LiMgBeAlTe4 (I-4) / r2SCAN+rVV10 / mean atomic volume: 28.5 A^3/atom